Calculated properties

formula	space group	system	method	remark	result
near-interfacial oxygen vacancy in the SiO$_{2}$/Si(001) system	-	3.1 Å into the amorphous SiO$_{2}$ from interface 2, site bonded to 2 Si, E$_{F}$ at the VBM of Si, vs. O$_{2}$ molecules	DFT-HSE06	one site in one model; not checked against measurements	formation energy (q = 0) 5.50 eV
MoO$_{2}$Cl$_{2}$ on TiN(111) with the next N layer replaced by a full layer of O	-	molecular adsorption, coverage 1.08 nm⁻²	vdW-DF2	an idealized termination; a bond of the surface opens	closest bonding distance of adsorbate O to surface Ti 1.88 Å
atomic F adsorbed on bare ZrN(100)	-	coverage 0.73 per nm²	r²SCAN+rVV10	this method missed its lab check; the program warned about an electronic state	adsorption energy, defined as E(adsorbate/surface) − E(surface) − E(free adsorbate) -6.18 eV; adsorption energy referenced to half a gas-phase F$_{2}$ molecule -5.32 eV
amorphous indium-zinc oxide (1:1 In:Zn)	-	O atom (bonded to 2 In and 2 Zn at 2.07 to 2.18 Å), defect-free quenched configuration #4	DFT-r2SCAN	such values missed their lab check; a learned potential made the glass	C_Q (e²qQ/h) of ¹⁷O -3.44 MHz; quadrupole asymmetry parameter η 0.86
RuO$_{4}$ adsorbed at the a-Si$_{3}$N$_{4}$ surface with 4.3 nm⁻² NH$_{2}$ and 4.3 nm⁻² NH	-	molecular adsorption, coverage 0.86 nm⁻²	r²SCAN+rVV10	a lower magnetic state wasn't used; one small patch, and a learned potential made the glass; the surface is metastable, as it has a lower form; a bond of the surface opens	E$_{def}$,surf 4.03 eV; deformation energy of the adsorbate 3.30 eV; adsorbate-slab interaction energy, excluding deformation energies -8.56 eV; nonlocal dispersion contribution to the adsorption energy -0.35 eV; change in zero-point vibrational energy on adsorption 0.02 eV; highest harmonic vibrational frequency of the adsorbate 954 1/cm
half-monolayer (2×1) phase of O in triply coordinated sites on Mo(110)	-	C atom (bonded to 2 H and C, and to 3 Mo of the surface) of intact adsorbed C2H4, surface concentration Γ = 0.89 nm⁻²	r²SCAN ΔSCF on r²SCAN+rVV10 geometries	not checked against measurements; a bond of the surface opens	work-function-corrected C 1s BE shift (adsorbate-free surface Φ added) relative to C bonded to 2 H and C in gas-phase C$_{2}$H$_{4}$ -1.77 eV; initial-state component of the C 1s binding-energy shift with respect to C bonded to 2 H and another C in the free C$_{2}$H$_{4}$ molecule (vacuum-referenced by adding the adsorbate-free surface's work function) 1.81 eV; C 1s final-state shift vs. C bonded to 2 H and one C in gas-phase C$_{2}$H$_{4}$ after addition of the adsorbate-free substrate's work function -3.58 eV
pristine (101) face of TiO$_{2}$ in the anatase structure	-	ordered monolayer of the thiol C6H6S (R-SH → RS* + H*, R = phenyl, H* on a surface anion), coverage 5.17 molecules nm⁻², 2 per surface cell	r²SCAN+rVV10 on rev-vdW-DF2 geometries	this kind of calculation missed its lab check; such changes were mostly too negative	work function change upon coating (vacuum level shift, no band bending) -0.85 eV
a-SiO$_{2}$ (4.1 OH/nm²)	-	reaction O-H* + HfCpCl3 → O-Hf(C5H5)Cl2* + HCl (HfCpCl3 = trichloro(cyclopentadienyl)hafnium) at a full inhibitor layer of acetic acid (bound by AcOH + OH* → C2H3O2* + H2O; 3.4 per nm²), less one molecule per cell,, A = 1.45 nm², P = 10 Pa	transition-state theory on ωB97M-V//r²SCAN+rVV10	not checked against measurements; one patch of a glass that a learned potential made; the slab has a lower form; with estimated vibrations	log10 of the net rate per site in s⁻¹ at 150 °C, ignoring competing reactions 3.2; log10 of the net rate per site in s⁻¹ at 250 °C, ignoring competing reactions 2.5; log10 of the net rate per site in s⁻¹ at 350 °C, ignoring competing reactions 2.0
Ru-doped W(100) (one substitutional dopant, site 3.1 Å below the surface)	-	-	r²SCAN+rVV10 on rescaled rev-vdW-DF2 geometries	the same calculation in rev-vdW-DF2 missed its lab check on pure metals	Ru_W defect formation energy with chemical potentials from solid Ru and solid W 0.81 eV; ΔE$_{seg}$ (this site minus the equivalent site at 4.6 Å depth) 0.19 eV
gaseous Mo(iPrCp)2H2	-	name: dihydridobis(isopropylcyclopentadienyl)molybdenum	binary-encounter-Bethe (BEB) theory on Hartree-Fock orbitals with an ωB97M-V threshold	not checked against measurements; Hartree-Fock's electronic state may differ from DFT's	⟨σ$_{ion}$ v⟩ for Maxwellian electrons at kT_e = 2 eV 2.4e-15 m³/s; ⟨σ$_{ion}$ v⟩ for Maxwellian electrons at kT_e = 3 eV 1.3e-14 m³/s; ⟨σ$_{ion}$ v⟩ for Maxwellian electrons at kT_e = 5 eV 6.9e-14 m³/s; ⟨σ$_{ion}$ v⟩ for Maxwellian electrons at kT_e = 10 eV 3.2e-13 m³/s
M-phase (P21/c) HfO$_{2}$ (010) film with 6 layers of metal ions and vacuum on both sides	-	O → NH substitution, 2 per 26 Å² on each side	r²SCAN+rVV10	not checked against measurements	tensile (+) or compressive (−) surface stress along the cell's 5.09 Å axis -1.82 N/m; surface stress perpendicular to the 5.09 Å cell edge (tensile positive) 2.22 N/m; shear surface stress abs(f$_{12}$) (axis 1 along the 5.09 Å lattice vector) 0.75 N/m
Pd$_{2}$Si	P$\bar{6}$2m, #189	H at a vacancy trap on the Si sublattice, lowest-energy Si site, H coordinated to 3 Pd	PBEsol on rescaled r²SCAN geometries	not checked against measurements	vacancy trapping energy of interstitial hydrogen neglecting zero-point energy (positive when trapping is favorable) 0.75 eV; H–vacancy binding energy (relative to interstitial H, positive for attraction, with r2SCAN ZPE correction) 0.74 eV
splitting of Ni(CO)$_{3}$* into Ni(CO)$_{2}$* + CO* on the mixed aluminum/nickel-terminated NiAl(110) surface	-	-	harmonic transition-state theory on r²SCAN+rVV10//rev-vdW-DF2	the same calculation in rev-vdW-DF2 missed its lab check on barriers	log10(k$_{f}$/s⁻¹) at 200 °C 9.7; log10(k$_{f}$/s⁻¹) at 300 °C 10.2; log10(k$_{f}$/s⁻¹) at 400 °C 10.6; log10 of the backward rate constant in site⁻¹ s⁻¹ at 300 °C and unit coverages 9.7
O vacancy with one H inside, in amorphous GaZnO (cation ratio Ga:Zn = 1:2)	-	charge state +1, H bonded to two Zn atoms (1.65 and 1.66 Å), closest O 2.86 Å away from H	DFT-r2SCAN	a learned potential made the glass; this method's wavenumbers just missed their lab check	ω$_{max}$ of H (harmonic) 1456 1/cm; q$_{Bader}$(H) -0.40 e
zinc-blende GaP	-	P monovacancy (V$_\text{P}$), charge +1, atom: P with 4 Ga at 2.31 to 2.39 Å, 3.9 Å from the defect	HSE06 ΔSCF on r²SCAN geometries	such values missed their lab check, which had only other elements	P 2p core-level binding energy shift from the defect-free crystal 0.44 eV
amorphous InGaZnO4 of low density (4.75 g/cm³)	-	O atom (bonded to 2 Ga and 1 Zn; 2.77 Å from the defect) at an O vacancy holding two H (charge 0; as two H on metals; the missing O was bonded to 2 In and 1 Ga; nearest metals Ga at 1.7 Å, In at 2.0 Å, In at 2.4 Å, Ga at 3.3 Å and Zn at 3.8 Å)	DFT-r2SCAN	such values missed their lab check; a learned potential made the glass	C_Q (e²qQ/h) of ¹⁷O 5.58 MHz; quadrupole asymmetry parameter η 0.54
AlH(Me-amd) adsorbed on Al/Rh-terminated RhAl(110)	-	Me-amd: N,N'-dimethylacetamidinate	rev-vdW-DF2	this method missed its lab check	ΔE$_{f}$ [Al(s), CH$_{4}$(g), NH$_{3}$(g), H$_{2}$(g) reference] 1.15 eV
gaseous Sn(allyl)Me3⁺	-	doublet, cation of: (allyl)trimethyltin	ωB97X-D3(BJ)	-	Hirshfeld charge q(Sn) 0.64 e; total Hirshfeld charge of the allyl fragment 0.41 e; least positive partial charge on a single methyl ligand from Hirshfeld population analysis -0.02 e; highest signed partial charge on one Me ligand (Hirshfeld partitioning) -0.01 e; spin population (Hirshfeld) of the tin atom 0.09; Hirshfeld spin population on the allyl ligand 0.85
amorphous gallium-zinc oxide (2:1 Ga:Zn)	-	O vacancy (charge +1; the missing O was bonded to 3 Ga; nearest metals Ga at 1.5 Å, Ga at 2.2 Å, Ga at 2.6 Å, Zn at 3.3 Å and Ga at 3.3 Å)	DFT-HSE06	not checked against measurements; a learned potential made the glass	energy of charge state q minus the mean energy of states q−1 and q+1 (q is never stable when positive) 0.49 eV
oxygen vacancy in amorphous In–Ga–O (In:Ga = 1:5)	-	realization no. 4 of the 180-atom cell, electron chemical potential at the CBM, atomic reference ½O$_{2}$	DFT-HSE06	a learned potential made the glass; not checked against measurements; corrected for the glass's own relaxation	E$_{f}$ at the most stable site (q = +2) 2.99 eV
O$_{2}$ on the Si-terminated C49-TiSi$_{2}$(021) surface (a < c < b)	-	-	detailed balance with unit sticking on optB88-vdW//rev-vdW-DF2	the same calculation in rev-vdW-DF2 missed its lab check on binding energies; some starts fell apart, so it may be short-lived	lg(k$_{des}$/s⁻¹) at T = 200 °C -13.7; lg(k$_{des}$/s⁻¹) at T = 300 °C -8.5; lg(k$_{des}$/s⁻¹) at T = 400 °C -4.8
SiC	P6$_{3}$mc, #186	interstitial H at the (5,3) triple Shockley stacking fault on the (0001) plane, polytype 4H, Zhdanov numbers along the outward normal of the Si face, net charge +1	HSE06 on r²SCAN geometries (VASP)	not checked against measurements; a relaxation didn't converge; uncertain by about 0.01 eV from the potential step across the fault	ΔE$_{seg}$ (most stable site in or adjacent to the polar fault vs. the side where the guest is lower in energy, < 0 if bound) 0.075 eV
gaseous ZrCl(NH2)2⁺	-	singlet, cation of: diamidochlorozirconium	ωB97X-D3(BJ)	-	Hirshfeld charge q(Zr) 1.11 e; Hirshfeld charge q(Cl) -0.10 e; Hirshfeld partial charge of each amido group -0.01 e
face-centered cubic K	-	r²SCAN geometry	PBEsol + Boltzmann transport with a constant mean free path	the same calculation in r2SCAN missed its lab check	295 K ordinary Hall coeff. (low field, − for electrons, + for holes) -4.80 ×10⁻¹⁰ m³/C